Q: What does r2SCAN give for Ca3CuZn (C2/m, monoclinic)?
A: The maximum ρλ over the transport axes is 26.2 ×10⁻¹⁶ Ω m².

Task: estimate the r2SCAN result for LaY2Ru (Cmcm, orthorhombic).
Answer: elastic constant C11 95.5 GPa, elastic constant C12 29.9 GPa, elastic constant C13 37.4 GPa, elastic constant C22 63.4 GPa, elastic constant C23 21.5 GPa and elastic constant C33 70.2 GPa

Q: What does HSE06 give for Pr3Sb5O12 (I-43m) (remark: 4f levels left out)?
A: The theoretical bandgap energy is 4.28 eV.

Q: What does r2SCAN give for Sc2ZrN2 (Immm)?
A: The principal component of the electric field gradient at the scandium site is -2.11 ×10²¹ V/m², the EFG asymmetry parameter η at the Sc site is 0.15, the magnitude of the Sc quadrupole coupling constant is 11.2 MHz, the highest pure quadrupole resonance frequency of scandium is 2.40 MHz, the principal component of the electric field gradient at the zirconium site is 15.7 ×10²¹ V/m² and the EFG asymmetry parameter η at the Zr site is 0.00.

Q: What does r2SCAN give for MgZr2Rh5B2 (P4/mbm, tetragonal)?
A: The plasma energy is 3.44 eV, the root mean square (RMS) electron velocity on the Fermi surface is 4.47 ×10⁵ m/s, the ρλ is 21.2 ×10⁻¹⁶ Ω m², the lowest free-carrier plasma energy is 0.96 eV, the largest intraband plasma frequency is 5.79 eV and the electrical resistivity times electron mean free path (ρ·λ) for transport along the best axis is 7.55 ×10⁻¹⁶ Ω m².

Task: estimate the r2SCAN+rVV10 result for Tl6TaCl12 (R-3, rhombohedral).
Answer: density of states at the Fermi energy including spin-orbit interaction 0.59 per eV per atom

Q: What does r2SCAN+rVV10 shifted to the HSE06 gap give for C9H16N2O6 (Cc)?
A: The optical absorption edge at 1 μm⁻¹ (direct transitions only) is 6.63 eV, the theoretical onset energy in excess of the band gap Eg is 0.09 eV, the optical absorption edge at 10 μm⁻¹ (direct transitions only) is 7.57 eV, the direct absorption coefficient at 589 nm is 0.00 per μm and the photovoltaic efficiency limit of a 0.5 μm film from direct optical transitions is 0.0 %.

Task: estimate the r2SCAN+rVV10 result for EuCl3 (P21/m, monoclinic).
Answer: mean Eu Bader volume 16.5 Å^3 and mean Cl Bader volume 26.4 Å^3